Computed values

[HSE] monoclinic KLaSiSe₄ (P2₁, #4): calculated smallest direct gap = 3.14 eV